Calculated properties

- YAlSe3 (Pm-3m, cubic), at 2.5 gigapascals: LDA mean density of states in a window of roughly ±0.2 eV centred on E_F 0.218 states/eV per atom
- Cr4MoCAs4 (P3m1, trigonal): PET-OMat-S (machine-learned potential) bulk modulus 165 GPa
- Fe3Ni2 (Fmmm, orthorhombic): PBEsol length of lattice vector a 3.043 Å, lattice constant b 3.758 Å, cell parameter along the c axis 18.91 Å, ρ 8.752 g/cc, average distance from each atom to its closest neighbor 2.400 Å, shortest bond length from Fe to its first coordination sphere 2.399 Å
- ε-iron monosilicide (P2_13, cubic), +0.8% [111] uniaxial strain: SevenNet-0 (machine-learned potential) cell volume per atom 11 Å³/atom
- ZrSnO4 (Cmmm, orthorhombic): PBE cell volume per atom 13 Å³/atom
- VNbS4 (Cmmm, orthorhombic): revPBE (remark: doubtful: a missing or small moment may come from starting with too little spin, or none) mean density of states in a window of roughly ±0.2 eV centred on E_F 0.719 states/eV per atom
- Zr3TiO8 (Amm2, orthorhombic): HSEsol calculated VBM–CBM gap 4.3 eV
- marcasite-type osmium diphosphide: r2SCAN (remark: without LO-TO splitting) top zone-centre optical mode 538 1/cm